Calculated properties

formula; symmetry; case; method; remark; result
monoclinic TiVAs₂; No. 11; ISPIN = 1; r2SCAN meta-GGA; -; "crystallographic density Dx 6.27 g/cm³; cohesive energy 4.53 eV per atom; DOS at the Fermi level 0.966 per eV per atom"
orthorhombic MnCoB(110); No. 62; -; r2SCAN meta-GGA; -; E_surf 2.70 J m-2
orthorhombic Mn₂Rh₂S₅; No. 60; -; r2SCAN+rVV10; -; "crystallographic density Dx 5.01 g/cm³; signed distance to the hull of all other phases (positive above) 58 meV atom⁻¹; cohesive energy 4.56 eV per atom"
orthorhombic LaTiVO₆; No. 33; -; r2SCAN meta-GGA; -; calculated electronic band gap 2.81 eV
HgW3O9; P63cm; -; HSE06 hybrid DFT; with spin-orbit coupling; signed distance to the hull of all other phases (positive above) 54 meV atom⁻¹
trigonal AuZn₂Bi; No. 164; -; r2SCAN+rVV10; -; ΔHf 0.00 eV per atom
monoclinic HfZrSn₂O₆; No. 14; -; r2SCAN+rVV10; -; cell volume per atom 13.8 Å³ per atom
trigonal YMn₃O₅; No. 156; -; r2SCAN meta-GGA; -; "crystallographic density Dx 4.81 g/cm³; signed distance to the hull of all other phases (positive above) 27 meV atom⁻¹; cohesive energy 5.62 eV per atom"
orthorhombic Y₇B; No. 38; -; r2SCAN meta-GGA; -; "crystallographic density Dx 4.41 g/cm³; signed distance to the hull of all other phases (positive above) 17 meV atom⁻¹; cohesive energy 4.48 eV per atom; DOS at the Fermi level 0.75 per eV per atom"
Ir4OS7; P2/m; -; r2SCAN+rVV10; the magnetic order is undecided; magnetization M 0.03 μB per atom
monoclinic Al₃Sn₂F₁₇; No. 12; -; r2SCAN meta-GGA; -; magnetization M 0.00 μB per atom
TiVB4; P6/mmm; -; r2SCAN meta-GGA; -; magnetization M 0.00 μB per atom
tetragonal Pt₂Sn; No. 139; -; r2SCAN+rVV10; -; ΔHf -0.39 eV per atom
Ta; Fm-3m; -; r2SCAN meta-GGA; -; magnetization M 0.00 μB per atom
cubic AcTiO₃; No. 221; -; r2SCAN meta-GGA; -; magnetization M 0.00 μB per atom
monoclinic Fe₈O₉(OH)₆; No. 5; couplings: orders-hse06, transition: Néel, kelvin: 300; UppASD on a fit to orders in HSE06; -; "highest magnon frequency at room temperature 22.6 THz; linewidth of the highest-frequency magnons at room temperature 1.7 THz; Néel temperature used in the spin-dynamics simulation 746 K"